Computed values

Compound, Case, Method, Remark, Core-level C 1s binding-energy shift (relative to C bonded to 2 H and 2 C in gaseous hexyne) [eV], Initial-state part of the C 1s shift (relative to C bonded to 2 H and 2 C in gaseous hexyne) [eV], Final-state (screening) part of the C 1s shift (relative to C bonded to 2 H and 2 C in gaseous hexyne) [eV]
a-SiO2 functionalized with OH at 4.1 groups/nm², "C atom (in a molecule with no bond to the surface; bonded to 2 H and 2 C; one of 2 alike) of intact adsorbed 3-hexyne, surface coverage 0.69 nm⁻²", r2SCAN ΔSCF on r2SCAN+rVV10 geometries, "not checked against measurements; one small patch, and a learned potential made the glass; the surface is metastable, as it has a lower form", -0.14, 0.68, -0.82